r²SCAN+rVV10 gives AgAuBr<sub>3</sub>Cl (Cc) a heat of formation of -0.32 eV/atom. r²SCAN predicts that PaTaO5 (Pmma) has a heat of formation of -3.45 eV/atom. r²SCAN+rVV10 predicts that SbAsTeS (P2<sub>1</sub>/m) has a heat of formation of -0.11 eV/atom. r²SCAN predicts that Hf<sub>3</sub>Cu<sub>2</sub>P<sub>4</sub> (P-3m1) has a heat of formation of -1.00 eV/atom. r²SCAN gives NiPtO2 (P63/mmc) a heat of formation of -0.92 eV/atom. Experiment gives BaCl2 (α, Pnma) a formation enthalpy of -858.6 kJ/mol (298.15 K, solution calorimetry). r²SCAN+U predicts that barium chloride (Fm-3m) has a heat of formation of -2.47 eV/atom. PBE predicts that ScNiAs (Pnma) has a heat of formation of -1.02 eV/atom. r²SCAN gives SrIrO<sub>3</sub> (R-3c) a heat of formation of -1.79 eV/atom. r²SCAN predicts that cubic antiperovskite K<sub>3</sub>OBr has a heat of formation of -1.50 eV/atom. r²SCAN+U gives KCo<sub>2</sub>F<sub>6</sub> (Cm) a heat of formation of -2.44 eV/atom. r²SCAN gives InSiS<sub>3</sub> (R-3) (non-spin-polarized) a heat of formation of -0.73 eV/atom. r²SCAN predicts that Pd<sub>2</sub>BeZn (P4/mmm) has a heat of formation of -0.58 eV/atom.